First-principles data

HSE06 gives neutral interstitial H in trigonal ZnCoSc (P31m) (calculated in a cell of 27 atoms) a density of electronic states g(E) within roughly 0.4 eV on either side of the Fermi level of 0.532 states/eV per atom.

r2SCAN gives neutral interstitial H in cubic GaTi3 (Pm-3n) (calculated in a cell of 32 atoms) a density of electronic states g(E) within roughly 0.4 eV on either side of the Fermi level of 1.221 states/eV per atom.

r²SCAN+rVV10 gives Zn-site In in monoclinic Zn2IrMg2 (C2/c) (on 1 of 12 sublattice sites) a density of electronic states g(E) within roughly 0.4 eV on either side of the Fermi level of 0.329 states/eV per atom.

r2SCAN predicts that a neutral U-on-Fe antisite (site 2 of 2) in monoclinic Al4Fe8U (C2/m) (calculated in a cell of 26 atoms) (remark: doubtful) has a density of electronic states g(E) within roughly 0.4 eV on either side of the Fermi level of 0.670 states/eV per atom, a degree of spin polarisation around EF of -30.75 %, a cell spin magnetic moment of 21.96 Bohr magnetons and a maximum local spin moment of 2.588 Bohr magnetons.

HSE12 gives Fe-site Zn (site 3 of 3) in orthorhombic Fe3MnB4 (Pmm2) (on 1 of 12 sublattice sites) a density of electronic states g(E) within roughly 0.4 eV on either side of the Fermi level of 0.209 states/eV per atom, a degree of spin polarisation around EF of -13.87 %, a cell spin magnetic moment of 35.65 Bohr magnetons and a maximum local spin moment of 2.967 Bohr magnetons.

r²SCAN-L predicts that CrPdPt2 (P4/mmm) has a density of electronic states g(E) within roughly 0.4 eV on either side of the Fermi level of 1.135 states/eV per atom, a degree of spin polarisation around EF of 47.79 % and a maximum local spin moment of 2.893 Bohr magnetons.

PBEsol gives tetragonal TiHfSb (P4/nmm) a density of electronic states g(E) within roughly 0.4 eV on either side of the Fermi level of 0.647 states/eV per atom.

SCAN+rVV10 predicts that C-site Si in rhombohedral nickel carbide (on 1 of 8 sublattice sites) has a density of electronic states g(E) within roughly 0.4 eV on either side of the Fermi level of 0.574 states/eV per atom.

HSE06 predicts that a neutral P-on-Bi antisite in tetragonal Bi2Sc2La2P (I4/mmm) (calculated in a cell of 35 atoms) has a density of electronic states g(E) within roughly 0.4 eV on either side of the Fermi level of 0.659 states/eV per atom.

r2SCAN predicts that Fe3Ni (Fm-3m) has a density of electronic states g(E) within roughly 0.4 eV on either side of the Fermi level of 0.735 states/eV per atom, a degree of spin polarisation around EF of -62.04 %, a maximum local spin moment of 3.067 Bohr magnetons and an orbital part of the moment on the most strongly magnetic element of 0.048 Bohr magnetons.

vdW-DF-cx predicts that BaIrO5 (P-1) has a density of electronic states g(E) within roughly 0.4 eV on either side of the Fermi level of 0.588 states/eV per atom.

HSE06 predicts that Ti substituting for Cr in Hf2CrSi2 (P4/mbm) (1 in 6) has a density of electronic states g(E) within roughly 0.4 eV on either side of the Fermi level of 0.316 states/eV per atom.

AM05 predicts that Sr2Rh5Zn5 (Pmmm) has a density of electronic states g(E) within roughly 0.4 eV on either side of the Fermi level of 0.632 states/eV per atom.

LDA predicts that tetragonal Rh2IrHf (P4/mmm) has a density of electronic states g(E) within roughly 0.4 eV on either side of the Fermi level of 0.824 states/eV per atom.

HSE06+D3(BJ) gives TaMo3S6Te2 (Cm) a density of electronic states g(E) within roughly 0.4 eV on either side of the Fermi level of 0.196 states/eV per atom.

PBEsol predicts that Pb substituting for Sb in Au7AgIn2Sb2 (I4/mmm) (1 in 4) has a density of electronic states g(E) within roughly 0.4 eV on either side of the Fermi level of 0.404 states/eV per atom.